DFT results

amorphous indium gallium oxide with an atomic In:Ga ratio of 1:1, In atom (bonded to 5 O at 2.07 to 2.19 Å), melt-quench model no. 7, without defects | LAK on r2SCAN geometries (remark: such values missed their lab check, which had only other elements; a learned potential made the glass) | ¹¹⁵In quadrupolar coupling constant C_Q 126 MHz
amorphous indium zinc oxide with an atomic In:Zn ratio of 2:1, In atom (bonded to 4 O and 1 H; to 6 O without the defect; 1.92 Å from the defect) at interstitial H (charge -1; as H on metal; nearest metals In at 1.9 Å, In at 1.9 Å, In at 2.5 Å, In at 3.1 Å and In at 3.4 Å) | LAK on r2SCAN geometries (remark: such values missed their lab check, which had only other elements; a learned potential made the glass; the structure isn't a minimum in HSE06; usually not the lowest form at this charge; includes a lasting rearrangement of the glass) | ¹¹⁵In quadrupolar coupling constant C_Q 219 MHz
amorphous indium zinc oxide with an atomic In:Zn ratio of 5:1, In atom (bonded to 6 O; 2.80 Å from the defect) at interstitial H (charge -1; as a hydroxyl; nearest metals In at 2.6 Å, In at 2.8 Å, In at 2.8 Å, In at 2.8 Å and In at 2.8 Å) | r2SCAN (remark: such values missed their lab check, which had only other elements; a learned potential made the glass; it may ionize in a larger cell; metals trap two of the electrons, and in HSE06 such forms are almost never as stable as charge +1; includes a lasting rearrangement of the glass) | ¹¹⁵In quadrupolar coupling constant C_Q 228 MHz | EFG tensor asymmetry 0.33
amorphous In-Ga-Zn oxide (In:Ga:Zn = 3:1:2), In atom (neighbours O at 2.11, 2.12, 2.14 and 2.19 Å; H at 1.82 Å; nearest metal Zn at 2.95 Å; 1.82 Å from the defect) at interstitial H (charge -1; as H on metal; nearest metals In at 1.8 Å, Zn at 2.0 Å, Ga at 2.7 Å, In at 2.8 Å and Zn at 2.9 Å) | LAK on r2SCAN geometries (remark: such values missed their lab check, which had only other elements; a learned potential made the glass; usually not the lowest form at this charge; includes a lasting rearrangement of the glass) | ¹¹⁵In quadrupolar coupling constant C_Q 255 MHz | EFG tensor asymmetry 0.65
a-InGaZnO (In:Ga:Zn = 2:1:2), In atom (bonded to 5 O; 3.91 Å from the defect) at an O vacancy holding two H (charge +2; as one H on metal and a hydroxyl; the missing O was bonded to 2 In and 1 Zn; nearest metals In at 1.8 Å, Zn at 2.5 Å, Zn at 2.7 Å, In at 2.8 Å and Zn at 3.2 Å) | LAK on r2SCAN geometries (remark: such values missed their lab check, which had only other elements; a learned potential made the glass; the structure isn't a minimum in HSE06; includes a lasting rearrangement of the glass) | ¹¹⁵In quadrupolar coupling constant C_Q 348 MHz
a-InGaZnO (In:Ga:Zn = 10:1:1), In atom (bonded to 5 O; 3.80 Å from the defect) at interstitial H (charge -1; as a hydroxyl; nearest metals Ga at 2.4 Å, In at 2.6 Å, In at 2.7 Å, In at 2.7 Å and In at 3.2 Å) | r2SCAN (remark: such values missed their lab check, which had only other elements; a learned potential made the glass; metals trap two of the electrons, and in HSE06 such forms are almost never as stable as charge +1; includes a lasting rearrangement of the glass; the sign means little, as η is near 1) | ¹¹⁵In quadrupolar coupling constant C_Q 202 MHz | EFG tensor asymmetry 0.91
amorphous indium gallium oxide with an atomic In:Ga ratio of 3:1, In atom (bonded to 5 O; 3.84 Å from the defect) at interstitial H (charge -1; as a hydroxyl; nearest metals In at 2.4 Å, Ga at 2.6 Å, In at 2.6 Å, In at 2.7 Å and In at 2.8 Å) | HSE06 on r2SCAN geometries (remark: such values missed their lab check, which had only other elements; a learned potential made the glass; it may ionize in a larger cell; metals trap two of the electrons, and in HSE06 such forms are almost never as stable as charge +1) | ¹¹⁵In quadrupolar coupling constant C_Q 218 MHz
amorphous In-Ga-Zn oxide (In:Ga:Zn = 5:1:6), In atom (bonded to 6 O; 3.57 Å from the defect) at an O vacancy holding one H (charge +1; as H on metal; the missing O was bonded to 3 In and 1 Zn; nearest metals Zn at 2.0 Å, In at 2.3 Å, In at 2.4 Å, In at 2.8 Å and In at 2.8 Å) | HSE06 on r2SCAN geometries (remark: such values missed their lab check, which had only other elements; a learned potential made the glass) | ¹¹⁵In quadrupolar coupling constant C_Q 228 MHz
amorphous In2O3, In atom (bonded to 5 O at 2.03 to 2.20 Å), defect-free, quenched sample 7 | LAK on r2SCAN geometries (remark: such values missed their lab check, which had only other elements; a learned potential made the glass) | ¹¹⁵In quadrupolar coupling constant C_Q 258 MHz
amorphous indium gallium oxide with an atomic In:Ga ratio of 1:5, In atom (bonded to 5 O at 2.11 to 2.20 Å), melt-quench model no. 7, without defects | LAK on r2SCAN geometries (remark: such values missed their lab check, which had only other elements; a learned potential made the glass) | ¹¹⁵In quadrupolar coupling constant C_Q 135 MHz
amorphous indium zinc oxide with an atomic In:Zn ratio of 1:2, In atom (bonded to 5 O; 3.26 Å from the defect) at an O vacancy holding one H (charge +1; as H on metal; the missing O was bonded to 1 In and 3 Zn; nearest metals Zn at 1.7 Å, In at 1.9 Å, Zn at 2.2 Å, Zn at 2.7 Å and In at 3.3 Å) | LAK on r2SCAN geometries (remark: such values missed their lab check, which had only other elements; a learned potential made the glass) | ¹¹⁵In quadrupolar coupling constant C_Q 273 MHz
amorphous In-Ga oxide (In:Ga = 2:1), In atom (bonded to 5 O; 3.60 Å from the defect) at interstitial H (charge -1; as H on metal; nearest metals Ga at 1.6 Å, In at 2.1 Å, In at 2.6 Å, In at 3.2 Å and In at 3.5 Å) | r2SCAN (remark: such values missed their lab check, which had only other elements; a learned potential made the glass; usually not the lowest form at this charge) | ¹¹⁵In quadrupolar coupling constant C_Q 309 MHz | EFG tensor asymmetry 0.84